Computed values

r2SCAN+rVV10 predicts that a neutral Cd vacancy defect in Cd2ZnS3 in Cc (Cd-rich) has a formation energy of 4.21 eV.
r2SCAN+rVV10 gives YCuIn2 in I4/mmm a shear modulus of 46 GPa and a Young's modulus of 115 GPa.
r2SCAN gives Tm2GeTe in R-3m (remark: 4f moments left out) a net magnetic moment of 0.00 μB/atom.
r2SCAN gives HfVAs in Pnma a volume of 16.1 Å³/atom.
HSE06 predicts that CoTeO4 in P21/c has a volume of 11.1 Å³/atom.
r2SCAN+rVV10 gives Sc2CoAgSn2 in P21/m a formation energy of -0.48 eV/atom.
r2SCAN+U predicts that KCrF3 in C2/m has a bulk modulus of 55 GPa.
r2SCAN gives Li3Fe2CrO6 in C2/m a formation energy of -2.06 eV/atom.
r2SCAN gives the (0001) surface of BaHf(BO3)2 in R-3c (remark: may be polar) a surface energy of 1.80 J/m2.
r2SCAN predicts that NbW4 in I4/m has a formation energy of -0.05 eV/atom.
r2SCAN gives the NaSr2Ga7 (010) surface in C222 a surface energy of 0.55 J/m2.
r2SCAN predicts that the Cu2ZnGeTe3S (010) surface in Cm (remark: on (010), next to Cu, Te and Zn) has an energy of H2's fragments side by side in r2SCAN of 0.49 eV.
r2SCAN+rVV10 gives the Ba3In4Bi4 (121) surface in Immm a surface energy of 0.46 J/m2.
r2SCAN predicts that the (111) surface of Zr3Cu3O in Fd-3m has a surface energy of 1.71 J/m2.
HSE06 predicts that Ca6HfS8 in Fm-3m has a theoretical least direct gap of 3.28 eV.
r2SCAN predicts that ThTi2O6 in C2/m has a net magnetic moment of 0.00 μB/atom.